1. diamond-cubic germanium, complex of substitutional Ga and substitutional C, at the measured lattice, charge -1, atom: C with 3 Ge at 2.07 to 2.08 Å and 1 Ga at 2.09 Å, part of the defect: r2SCAN ΔSCF (remark: such values missed their lab check; one k-point can split like atoms by about 0.3 eV) C 1s core-level binding energy shift relative to substitutional C on the Ge site in charge state 0 -0.56 eV, initial-state C 1s binding-energy shift with respect to the C_Ge defect with charge 0 -0.61 eV, final-state contribution to the C 1s core-level shift relative to C on the Ge site in charge state 0 0.05 eV
2. surface reaction CH3CH2OH_ads → CH3CH2O_ads + H_ads on Ir(111) with 2.9 × 10¹⁴ cm⁻² of preadsorbed PF3, 1.03 nm² cell: RPBE//rev-vdW-DF2 (remark: any barrier to entering the layer is left out) Ea,app (from the gas-phase reactant) 0.87 eV
3. vanadium aluminum carbide (P6_3/mmc), vacancy-mediated migration of Mg, on Al's site, paired with a vacancy of Al: optB86b-vdW on r2SCAN geometries (remark: not checked against measurements; activation energies built on it missed their lab check) barrier to migration parallel to the (001) plane 0.82 eV, E_saddle,max (solute hops) − E_min (solute–vacancy pair) 0.78 eV
4. InP (F-43m), Ni on In's site at the In core of the Lomer edge dislocation, Burgers vector 1/2⟨110⟩, line along ⟨110⟩, glide plane (001), core structure: 5/7 ring, one defect per 16.7 Å of line: HSE06 on r2SCAN geometries (remark: the same calculation in r2SCAN missed its lab check in Si; may be much too strong, as the cell's other dislocations add to the shear; includes the potential of a charged line, which depends on the cell; the crystal between the cell's cores is strongly sheared) binding energy to the dislocation (positive = attractive) for a mid-gap Fermi level, charge state +1 at the core and -1 in the bulk 0.54 eV, defect–dislocation interaction energy at defect charge q = -1, with attraction counted as positive 0.22 eV